First-principles data

Q: What does r2SCAN give for K2 O12 P4 Pb1 in I-4?
A: The density is 3.53 g/cm³, the energy above competing phases is -10 meV/atom and the cohesive energy is 5.08 eV/atom.
As measured, K2 O12 P4 Pb1 (I-4) has a density of 3.524 g/cm³ (tetragonal, X-ray diffraction).

Q: What does r²SCAN+rVV10 give for Ca1 Cd2 Sb2 in P-3m1?
A: The density is 5.94 g/cm³, the energy above competing phases is -56 meV/atom and the cohesive energy is 2.67 eV/atom.

Task: estimate the r2SCAN result for Au1 Pt1 Rh8 in P4/mmm.
Answer: density 14.15 g/cm³, energy above competing phases 50 meV/atom, cohesive energy 5.20 eV/atom and states at Fermi level 1.37 per eV per atom

Q: What does PBE give for CsCl-type RuGa?
A: The density is 10.22 g/cm³, the energy above competing phases is 22 meV/atom, the cohesive energy is 4.96 eV/atom and the states at Fermi level is 0.96 per eV per atom.